Calculated properties

crystal; symmetry; theory; magnetization M [μB/atom]
tetragonal TiVSn4; I4/mcm, No. 140; r²SCAN; 0.1
Fe4Ir5Ga; P4/mmm; r²SCAN; 0.0
trigonal K3Cu2RhF9; P-3m1, No. 164; r²SCAN; 0.1
Li4YNp3S8; R-3m; r²SCAN; 0.8
Cs2Ni2PaS4; C2/m; r²SCAN; 0.0
MoPt9Zn2; P4/mmm; r²SCAN; 0.0
orthorhombic Y2MnSbO7; Imma, No. 74; r2SCAN+U; 0.4
CsNp2Cl6; C2/m; r2SCAN+rVV10; 1.0
TlNi(BO3)2; R-3; r2SCAN+U; 0.1
trigonal CsBaMn2I8; P-3, No. 147; r2SCAN+U+rVV10; 0.8
rhombohedral Rb2Pu(BO3)2; R-3m, No. 166; r²SCAN; 0.4
YbU(PO4)2; C2; r2SCAN+U; 0.0
triclinic K2Co(SeO4)2·2H2O; P-1, No. 2; r2SCAN+U; 0.0
AmSb3O9; Cmcm; r²SCAN; 0.5
MnVS4; C2/m; r2SCAN+rVV10; 0.7
monoclinic Tl4HgPu3O12; C2/m, No. 12; r2SCAN+U; 0.3
monoclinic FeMoO4; C2, No. 5; r2SCAN+U; 0.0
orthorhombic Ti3Zn2In2; Cmmm, No. 65; r²SCAN; 0.0
AgNi(CO3)2; C2/c; r2SCAN+U; 0.0
monoclinic YbInI4; P2/m, No. 10; r2SCAN+rVV10; 0.0
Na2NpCl6; P42/mnm; r2SCAN+rVV10; 0.3
tetragonal Ca2Ni3RhP4; P-4m2, No. 115; r²SCAN; 0.0
orthorhombic Sr2NiHfS5; Cmc21, No. 36; r²SCAN; 0.0
Cs2PbPdF6; Fm-3m; r²SCAN; 0.0
monoclinic Pd2ScF8; C2/m, No. 12; r²SCAN; 0.0
Ag2V2O7; C2/c; r²SCAN; 0.0
La6In2O; Fm-3m; r²SCAN; 0.0
orthorhombic VMn3Ru4; Pmmm, No. 47; r²SCAN; 1.3
orthorhombic LaFeGa4; Cmcm, No. 63; r²SCAN; 0.0
Na2Cu2NpSe4; C2/m; r²SCAN; 0.0
Rb2MnO3; Cmcm; r2SCAN+U; 0.0
monoclinic CuSO4·3H2O; Cc, No. 9; r2SCAN+U+rVV10; 0.1